First-principles data

r2SCAN gives an O atom (bonded to 1 In, 1 Ga and 1 Zn; 3.29 Å from the defect) at an O vacancy (charge 0; the missing O was bonded to 1 In, 2 Ga and 1 Zn; nearest metals Ga at 1.5 Å, Zn at 1.8 Å, In at 2.3 Å, Ga at 2.8 Å and Zn at 3.1 Å) in amorphous In-Ga-Zn-O (In:Ga:Zn = 1:4:1) (remark: not checked against measurements; a learned potential made the glass; with the core hole its sign may differ) a ΔE_B(O 1s, initial state) with respect to the pristine-film O average of -0.62 eV and an initial-state oxygen 1s core-electron binding energy minus that of the same atom without the defect of -0.09 eV.